First-principles data

Formula	Space group	System	Method	Calculated bandgap energy [eV]
V₄WRu	#65	(100)-oriented surface, 10.5 Å thin film	optB88-vdW	0.00
BeMg2ZnS4	C2	-	M05	5.66